Simulation summary

Within Stillinger-Weber (force field), tetragonal Hg₄CdTe₅ [No. 119] (+1.5% biaxial strain in the (100) plane) is found to have an energy difference ΔE with respect to the unstrained lattice of 3.105 meV atom⁻¹ and an average in-plane stress (tensile positive) of 0.977 GPa.
Within r2SCAN, AgCuS [Cmcm] (+2.4% uniaxial strain along [100]) is found to have an energy difference ΔE with respect to the unstrained lattice of 2.286 meV atom⁻¹ and a longitudinal stress in uniaxial tension (+) or compression (−) of 1.716 GPa.